Calculations on Ba5P2O2 (space group Fmmm, #69) with r²SCAN+rVV10 yield a calculated smallest direct band-gap energy Eg,dir of 1.07 eV.